Calculated properties

When InGaPSb in Ima2 is calculated with PBE, the energy relative to the Pmm2 order is 2.926 meV/atom.

We ran PBEsol on tetragonal BaSrIrO4 in I4mm (+2.4% biaxial strain parallel to (001), zero out-of-plane strain) and found that its mean distance to the nearest neighbour is 2.177 Å, its shortest distance from O to its first shell of neighbours is 2.024 Å and its longest distance from O to its first shell of neighbours is 2.066 Å.

When wurtzite gallium phosphide in P6_3mc is calculated with PBEsol, the formation energy is -0.4 eV per atom. In experiments on GaP (F-43m), the formation enthalpy is -101 kJ/mol.

When orthorhombic Pt3Ag in Cmmm is calculated with PBE, the calculated band gap is 0.0 eV.

When trigonal Sn2CGe in P3m1 is calculated with PBE, the formation energy is 0.7 eV per atom.

When tetragonal CaH2GeO4 in I-42d is calculated with r2SCAN, the hole mass (harmonic mean over directions) is 2.792 m_e.

When monoclinic ordered PbGe0.5Si0.5O4 in C2/m (cell parameters taken from Sn2GeSiO8) is calculated with vdW-DF-C09 (remark: doubtful), the hole mass (harmonic mean over directions) is 7.672 m_e.

We ran r2SCAN on rhombohedral ordered In0.4Ga0.2Al0.4P in R3m (+1.2% uniaxial deformation along [1-100]) and found that its calculated smallest direct gap is 1.457 eV.

We ran PBE on rhombohedral GaSc3O6 in R-3 and found that its static dielectric constant is 19.

When AuIn3 in Immm is calculated with r2SCAN+rVV10, the density of states within about 0.2 eV of the Fermi level is 0.370 states/eV per atom.

We ran PBE on tetragonal Ni5Au3 in I4/mmm (-3% (110) biaxial strain) and found that its density of states within about 0.2 eV of the Fermi level is 1.452 states/eV per atom, its spin polarisation near the Fermi level is -71.24 %, its largest spin moment on one atom is 0.580 μB, its energy relative to the unstrained cell is 16.46 meV/atom and its mean in-plane stress, positive in tension is -6.976 GPa.

When monoclinic ordered W0.375Mo0.625 in C2 (-2.4% (001) biaxial strain) is calculated with PBEsol, the volume is 15 Å³ per atom.

When monoclinic ordered RuGe0.5Si0.5 in P2_1 (+1.5% uniaxial deformation along [010]) is calculated with r2SCAN, the volume is 14 Å³ per atom.

When Cd2PI in P3m1 is calculated with r2SCAN, the electron effective mass is 0.12 electron masses.

When hexagonal NbMoS4 in P-6m2 is calculated with PBE+D2, the density of states within about 0.2 eV of the Fermi level is 0.429 states/eV per atom.

When monoclinic zinc metasilicate in C2/m is calculated with PET-MAD-S 1.6+D3(BJ) (machine-learned potential) (remark: without LO-TO splitting), the highest zone-center phonon is 937 cm⁻¹.

When marcasite-type nickel diantimonide (+1.2% (001) biaxial strain) is calculated with PBEsol, the density of states within about 0.2 eV of the Fermi level is 0.456 states/eV per atom.

We ran PBE+U on orthorhombic Li2Gd3Au7Sn2 in Pnnm and found that its magnetic moment is 1.6 μB per atom.

When tetragonal ordered Cd0.2Zn0.8Se in I-4m2 (-1.2% (001) biaxial strain) is calculated with PET-MAD-S 1.6 (machine-learned potential), the volume is 24 Å³ per atom.

When rhombohedral ScGa2AlO6 in R3 is calculated with PBE, the electron effective mass is 0.36 electron masses.

We ran r2SCAN+D3(BJ) on cubic bismuth(III) oxide in Fd-3m and found that its lattice constant a is 11.19 Å, its density is 8.846 g/cm³ and its mean distance to the nearest neighbour is 2.117 Å. Experiment gives Bi2O3 (phase not stated) a density of 9.044 g/cm³ (from fused basic nitrate).

We ran PBEsol on a sheet of WReTe4 and found that its density of states within about 0.2 eV of the Fermi level is 0.352 states/eV per atom.

When monoclinic MnNi2CoB2 in Cm is calculated with PBEsol, the density is 8.098 g/cm³, the mean distance to the nearest neighbour is 2.086 Å, the lattice constant a is 6.921 Å, the lattice constant b is 4.191 Å, the lattice constant c is 4.971 Å and the β of the conventional cell is 134.0 °.

When rhombohedral Ta2Si4C5 in R-3m is calculated with rVV10, the density of states within about 0.4 eV of the Fermi level is 0.183 states/eV per atom.